## AgCs2F4 in No. 64
HSE06+D3 results
spin moment at the Ag site: 0.61 μB